Simulation summary

Ta₂ZnS₄ (space group P3̄m1, no. 164) was studied in DFT-PBE (remark: doubtful), where its density of states within about 0.2 eV of the Fermi level equals 0.152 states/eV per atom.

Within MACE-MPA-0+D3(BJ) (machine-learned potential), neutral Oᵢ in stishovite (SiO₂) (O-rich case, periodic cell with 48 atoms) is found to have a formation energy of 5.20 eV.

rock-salt CdO was studied in MACE-MPA-0 (machine-learned potential), where its longitudinal speed of sound in a polycrystal equals 4.779 km/s, its transverse speed of sound in a polycrystal equals 2.318 km/s and its elastic Debye temperature equals 324.9 K. Measurements on CdO (Fm-3m) find a Debye temperature of 255 K (NaCl structure, diffraction, divalent-ion scattering factors, X-ray Debye-Waller factors).

Y₂Al₂GeSi (space group Amm2, no. 38) was studied in SevenNet-0 (machine-learned potential), where its formation energy equals -0.68 eV/atom.

the LiGaS₂ (010) surface (space group Pna2₁, no. 33) (t_film = 3.9 Å) was studied in DFT-PBEsol, where its surface energy equals 0.50 J/m2.

Within DFT-PBEsol, the (001) surface of Co3Ni2 (space group C2/m) (11.6 Å film) is found to have a surface energy of 3.04 J/m2.

Cd₄TeSe₃ (space group P4̄3m, no. 215) was studied in bond-order (force field), where its volume equals 29.1 Å³/atom.

Neutral V_Ru in RuIr (space group P6̄m2, no. 187) (36-atom simulation cell) was studied in DFT-PBE, where its density of states within about 0.4 eV of the Fermi level equals 0.914 states/eV per atom.